Calculated properties

With r2SCAN meta-GGA, we obtain for orthorhombic B2Mo2Ni a field gradient Vzz (Mo) of 1.33 ×10²¹ V/m², a field gradient's asymmetry (Mo) of 0.57, a quadrupole coupling size (Mo) of 0.707 MHz, a highest NQR line (Mo) of 0.201 MHz, a field gradient Vzz (Ni) of 2.89 ×10²¹ V/m² and a field gradient's asymmetry (Ni) of 0.63.
Calculations on Ac3Ga2NiO9 in P-3m1 with r2SCAN+U yield a plasma frequency of 1.34 eV, a rms Fermi velocity of 3.36 ×10⁵ m/s, a resistivity times mean free path of 93.7 ×10⁻¹⁶ Ω m², a lowest plasma frequency of 0.83 eV, a highest plasma frequency of 1.54 eV and a resistivity times mean free path along best axis of 72.1 ×10⁻¹⁶ Ω m².
Calculations on AgCu2Pd2Y in Imm2 with r2SCAN meta-GGA yield a colour CIELAB (L*) of 81, a colour CIELAB (a*) of 1, a colour CIELAB (b*) of 1 and a colour CIELAB (C*) of 1.
With r2SCAN+rVV10, we obtain for Cl4GaHg2Li in Fddd an energy above hull of 125 meV/atom, a cohesive energy of 2.55 eV/atom, a density of 4.49 g/cm³ and a formation energy with spin-orbit coupling of -1.100 eV/atom.
Calculations on Y2Ir3PtGe4 in P-4m2 with r2SCAN meta-GGA yield an absorption of a small sphere in water (400 to 700 nm) of 20 μm²/μm³ and an absorption of a small sphere in water (700 to 1350 nm) of 5.5 μm²/μm³.
Calculations on C30H26F8N4O2 in P-1 with r2SCAN+rVV10 yield a distance to the next valence band of 0.00 eV.
Calculations on Ir4LaZn8 in I4/mmm with r2SCAN meta-GGA yield an interband ε2 (0.5 eV) of 96, an interband ε2 (0.75 eV) of 70, an interband ε2 (1 eV) of 37, an interband ε2 (1.25 eV) of 21, an interband ε2 (1.5 eV) of 15 and an interband ε2 (2 eV) of 8.6.
Calculations on C12H16CdK2N12O16 in C2/m with r2SCAN+rVV10 yield a mean electron mass of 3.40 electron masses.
With r2SCAN meta-GGA, we obtain for Li7CmO6 in P1 an electron density of states mass of 5.6 m_e, an effective density of conduction states at 300 K of 3.3e+20 per cm³, a distance to the next conduction band of its spin of 0.13 eV, a distance to the conduction bottom of the other spin of 1.92 eV, a hole mass of 2.4 m_e and a hole density of states mass of 2.5 m_e.
With r2SCAN meta-GGA, we obtain for Ca8Mg2Sn in Immm an absorption of a small sphere in water (400 to 700 nm) of 43 μm²/μm³ and an absorption of a small sphere in water (700 to 1350 nm) of 7.6 μm²/μm³.
With r2SCAN meta-GGA, we obtain for Ir2Zn3Zr3 in P-62m a states at the Fermi level per eV per atom of its element (Zr 4d) of 0.81, a states at the Fermi level per eV per atom of its element (Ir 5d) of 0.32 and a states at the Fermi level per eV per atom of its element (Zn 3d) of 0.009.
With r2SCAN meta-GGA, we obtain for Co2MnW in Fm-3m a nearest neighbours (Mn–Co) of 2.54 Å and a nearest neighbours (W–Co) of 2.54 Å.